Computed values

| formula | space group | method | result |
|---|---|---|---|
| Ho2NiAu2Sb2 | P-4m2 | DFT (PBEsol) | ρ 11.34 g/cm^3; N(EF) 0.45 per eV per atom |
| GaInS₃ | P1̄ | DFT (r2SCAN) | ρ 3.90 g/cm^3; ΔE vs. competing phases 19 meV/atom; cohesive energy per atom 3.60 eV/atom |
| Hf₂S₆TiTl | P6̄2m | DFT (r2SCAN) | ρ 5.47 g/cm^3; cohesive energy per atom 5.27 eV/atom; N(EF) 0.44 per eV per atom |
| Ir₂ReRh₂ | P3m1 | DFT (r2SCAN) | ρ 18.28 g/cm^3; ΔE vs. competing phases 68 meV/atom; cohesive energy per atom 6.63 eV/atom; N(EF) 0.96 per eV per atom |